Computed values

| Crystal | Case | Theory | Ru–H separation at the saddle point for the bond that forms [angstrom] | Ru–O separation at the saddle point for the bond that breaks [angstrom] | TS imaginary frequency (lower bound) [cm^-1] | ZPE(TS) − ZPE(separated reactants) [eV] |
|---|---|---|---|---|---|---|
| hydroxylated monoclinic ZrO2(-111), with 4.5 bridging OH per nm², carrying the product of Ru(chd)(CO)3 → Ru(chd)(CO)2* + CO | reaction Ru(chd)(CO)2* + H2 → Ru(chd)(CO)2(H2) (which leaves the surface), 1.33 nm² cell | r2SCAN+rVV10 | 2.42 | 2.90 | 171 | 0.06 |